{"formula": "amorphous InGaZnO4 (cooled at 270 K/ps)", "case": "O atom (bonded to 1 In and 2 Zn at 1.85 to 2.08 Å), defect-free, quenched sample 2", "xc": "DFT (r2SCAN)", "remark": "such values missed their lab check; a learned potential made the glass", "¹⁷O quadrupole coupling constant (C_Q) [MHz]": 3.12, "ηQ": 0.30}